DFT results

We ran PBEsol on monoclinic Cr₂VAs₂I₂ [#12] and found that its density of states within about 0.2 eV of the Fermi level is 0.402 states/eV per atom, its spin polarisation near the Fermi level is 45.46 % and its largest spin moment on one atom is 2.925 μB.
When Co2NiSi6 [I4/mmm] is calculated with PBE, the density of states within about 0.2 eV of the Fermi level is 0.242 states/eV per atom.
When the (100) facet of orthorhombic ordered W₀.₅Mo₀.₅N [#44] (4.3 Å film) is calculated with PBEsol, the density of states within about 0.2 eV of the Fermi level is 0.657 states/eV per atom.
When a (0001) film of Ru (about 9 Å thick) is calculated with LDA, the density of states within about 0.2 eV of the Fermi level is 1.256 states/eV per atom.